compound, space group, case, theory, remark, result
Pt5ZnAs, P4/mmm, r2SCAN structure, r2SCAN + SOC + Boltzmann transport with a constant mean free path, not checked against measurements, "orbital magnetoresistance with the field perpendicular to the current (three-axis average, field × mean free path = 100 T nm) 1.2 %; orbital magnetoresistance with the field perpendicular to the current (three-axis average, field × mean free path = 1000 T nm) 32 %; orbital Δρ/ρ (B ∥ I, three-axis average, Bℓ = 100 T nm) 0.39 %; orbital Δρ/ρ (B ∥ I, three-axis average, Bℓ = 1000 T nm) 12 %"
clean RuAl(110) slab, -, "surface Ru atom (bonded to 6 Al and 4 Ru, and to C and Al of the adsorbate; 0.2 Å above the adsorbate-free surface's top heavy atom) beside intact adsorbed AlMe2Cl, coverage 1.00 per nm²", RPBE ΔSCF on r2SCAN+rVV10 geometries, "its lab check passed, but had no case like this; at best metastable, as a reacted form is lower", Ru 3d5/2 binding energy shift relative to the substrate peak 0.23 eV
an isolated pair of neutral N and Cs atoms, -, "lowest electronic state found, spin-unrestricted", scalar-relativistic Hartree-Fock, unlike r2SCAN's, net number of unpaired spins at a separation of 0.25 Å 0.00; net number of unpaired spins at a separation of 1.8 Å 2
Ta_2 cluster on low-cristobalite SiO2(101) with 4.9 single silanol groups per square nanometre, -, unreacted with the surface, r2SCAN+rVV10, this method missed its lab check; may include a change of the surface itself; rests on an intact structure that is metastable against reacting with the surface, energy of the heaped or upright form less the flat-lying form 0.59 eV